{"compound": "Si diffusion along the Σ5 (210)[001] symmetric tilt grain boundary in fcc Cu", "method": "RPBE", "remark": "the same calculation in r2SCAN missed its lab check", "energy penalty for substitutional occupancy by Si relative to its most stable state there [eV]": 0.00, "excess energy of the Si_Cu–V_Cu defect complex over the most favorable Si state there [eV]": 0.30, "Si interstitial(cy) energy relative to the Si ground-state configuration there [eV]": 0.14}